DFT results

1. monoclinic NiP2: CAM-B3LYP (remark: doubtful: it includes the strain energy of another functional's geometry) energy relative to the pyrite structure -172.1 meV/atom